First-principles data

[r2SCAN+rVV10 with the gap of HSE06, with independent particles] Ti4V2O13 in C2/c, no. 15: extinction coefficient κ of the film at a wavelength of 248 nm = 1.74, film refractive index at 248 nm = 2.94
[r2SCAN+U with the gap of HSE06, with independent particles] CuPtO3 in C2/m, no. 12: extinction coefficient κ of the film at a wavelength of 248 nm = 1.23, film refractive index at 248 nm = 2.96
[r2SCAN+rVV10 with the gap of HSE06, with independent particles] Na4In3AlTe8 in Cc, no. 9: extinction coefficient κ of the film at a wavelength of 248 nm = 1.74, film refractive index at 248 nm = 2.88
[r2SCAN+U with the gap of HSE06, with independent particles] TiV2O7 in C2/c, no. 15: extinction coefficient κ of the film at a wavelength of 248 nm = 1.88, film refractive index at 248 nm = 2.74